Computed values

We ran GGA-PBEsol on Sr₅MgSe₅S in Cm and found that its energy of formation is -1.92 eV per atom.

We ran MACE-MPA-0 (machine-learned potential) on CaTaO₃ in P4/mbm and found that its energy of formation is -2.96 eV per atom.

We ran BEEF-vdW on Mo3N in P6322 and found that its energy of formation is -0.15 eV per atom.

We ran GGA-PBEsol on K₂WO₂F₄ in C2/m and found that its energy of formation is -2.56 eV per atom.

When ordered MgAuAl₀.₂₅Ga₀.₇₅ in P4̄3m is calculated with PET-OMAD-S (machine-learned potential), the energy of formation is -0.40 eV per atom.

We ran revTPSS on LiBaIrH₆ in F4̄3m and found that its energy of formation is -0.44 eV per atom.

We ran DFT-LDA on LiGaS₂ in I4̄2d and found that its energy of formation is -1.11 eV per atom.

When VFe₂ScN in P4/mmm is calculated with optB88-vdW (remark: doubtful: it includes the strain energy of another functional's geometry), the energy of formation is -0.40 eV per atom.

We ran DFT-LDA on CrB-type ZrSi (remark: doubtful: it includes the strain energy of another functional's geometry) and found that its energy of formation is -1.01 eV per atom. Experiment gives ZrSi (phase not stated) a formation enthalpy of -147.8 kJ/mol.

When YScAlN₃ in P3m1 is calculated with rev-vdW-DF2, the energy of formation is -1.68 eV per atom.

When Ti3CuN in P63/mmc is calculated with AM05 (remark: doubtful: it includes the strain energy of another functional's geometry), the energy of formation is -0.75 eV per atom.

We ran r2SCAN meta-GGA on Cu2SnS3 in Imm2 and found that its energy of formation is -0.44 eV per atom. In the lab, Cu2SnS3 (phase not stated) shows a formation enthalpy of -263.79 kJ/mol (298 K, from measured reaction enthalpy plus reference data).

We ran GGA-PBEsol on Li₄Sr₃SnSiN₆ in Cm and found that its energy of formation is -0.75 eV per atom.

We ran r2SCAN meta-GGA on W2TaSi6 in Fmmm and found that its energy of formation is -0.33 eV per atom.

We ran HSE06 hybrid DFT on Ti2NiB2 in Cmmm and found that its energy of formation is -0.82 eV per atom.

We ran RPA@r2SCAN on YTiN2 in R-3m and found that its energy of formation is -1.73 eV per atom.

We ran HSE06 hybrid DFT on ordered Sn₀.₈₇₅Si₀.₁₂₅ in R3m and found that its energy of formation is 0.07 eV per atom.

We ran GGA-PBEsol on ZnCd3SSe2Te in Cm and found that its energy of formation is -0.54 eV per atom.

We ran r2SCAN+rVV10 on In5NP4 in Imm2 and found that its energy of formation is -0.24 eV per atom.

We ran PET-OMat-S (machine-learned potential) on TiS in P63/mmc and found that its energy of formation is -1.45 eV per atom. When it is measured, the formation enthalpy is -271.96 kJ/mol (NiAs type, 298 K).

We ran GGA-PBEsol on ScHfZr2 in Cmmm and found that its energy of formation is 0.03 eV per atom.

When Y₄ZnAl₃ in P4/mmm is calculated with rev-vdW-DF2 (remark: doubtful: it includes the strain energy of another functional's geometry), the energy of formation is -0.46 eV per atom.

We ran DFT-LDA on Be₄IrTl in F4̄3m and found that its energy of formation is -0.01 eV per atom.

We ran r2SCAN+rVV10 on ordered In₀.₅Ga₀.₅S₀.₅Se₀.₅ in C2/m and found that its energy of formation is -0.64 eV per atom.